Simulation summary

DFT (r2SCAN) run on TiBaGe (#129) finished: volume = 32.6 Å3/atom